DFT results

Within r2SCAN+rVV10, a rearranged form of amorphous SiO2 with OH, after adsorbing 2.8 HCl per nm² (1.45 nm² cell) (remark: a rebuilt layer, which a real surface needn't reach; one patch of a glass that a learned potential made) is found to have a Bader charge state (average net charge) of newly added Cl attached to 1 Si of -0.79 e and a mean Cl-Si bond length for added Cl bonded to 1 Si of 2.032 Å.